Calculated properties

formula & system & method & remark & result \\
\hline
atomic F adsorbed on GaN(10-10), with one OH on each top Ga and one H on each top N & coverage 1.01 per nm² & r2SCAN+rVV10 & a bond of the surface opens & min. d(F–Ga), adsorbate F to surface Ga 1.83 Å \\
BF3 on amorphous InGaZnO4 with 6.9 OH/nm² & intact molecule, surface coverage 0.86 nm^-2 & r2SCAN+rVV10 & partly dissociated, with a bond stretched by over 18%; one small patch, and a learned potential made the glass; the surface is metastable, as it has a lower form; a bond of the surface opens & min. d(F–Ga), adsorbate F to surface Ga 1.90 Å; min. d(B–O), adsorbate B to surface O 1.42 Å; shortest O-H···F hydrogen bond length, from surface H to acceptor F 1.80 Å; largest change in boron-fluorine bond length on adsorption 0.273 Å \\